[HSE06 hybrid DFT] KGeIO₆ (space group P312, no. 149): calculated minimum direct energy gap = 4.76 eV, calculated Eg^SOC = 4.65 eV, calculated minimum vertical band gap in the presence of SOC = 4.76 eV
[HSE06 hybrid DFT] KNa4CuO2Se (space group P4/mmm): calculated minimum direct energy gap = 2.92 eV, calculated Eg^SOC = 2.76 eV
[HSE06 hybrid DFT] GeTa2O6 (space group Cc): calculated minimum direct energy gap = 3.35 eV, calculated Eg^SOC = 3.28 eV, calculated minimum vertical band gap in the presence of SOC = 3.28 eV
[HSE06 hybrid DFT] K(NH₃)OH (space group C2/m, no. 12): calculated minimum direct energy gap = 5.73 eV, calculated Eg^SOC = 5.66 eV
[r2SCAN meta-GGA] RaSnTeO₆ (space group P312, no. 149): calculated minimum direct energy gap = 3.40 eV, calculated Eg^SOC = 3.25 eV
[HSE06 hybrid DFT] AcBO₃ (space group Pnma, no. 62): calculated minimum direct energy gap = 6.65 eV, calculated Eg^SOC = 6.63 eV, calculated minimum vertical band gap in the presence of SOC = 6.63 eV
[HSE06 hybrid DFT] Ba₂HfRuO₆ (space group Fm3̄m, no. 225): calculated minimum direct energy gap = 1.72 eV
[HSE06 hybrid DFT] KSr₂PuO₆ (space group P2₁/c, no. 14): calculated minimum direct energy gap = 3.46 eV